{"compound": "NiPt2InSb2", "space_group": "P6_3/mmc", "method": "DFT (r2SCAN)", "net spin moment [μB per atom]": 0.00}
{"compound": "NaTa2N3", "space_group": "P-3m1", "method": "DFT (r2SCAN)", "mean atomic volume [Å³ per atom]": 11.5}